With GGA-PBEsol, we obtain for Li_Mg (site 1 of 3) in Mg₃Cd₃S₄Te₂ (space group Cm, #8) (sublattice concentration 1/9) (remark: doubtful) a substitution energy E_sub of 0.72 eV.
With r²SCAN, we obtain for Hf8Al3GaN4 (space group R-3m) a ΔH_f of -1.17 eV/atom.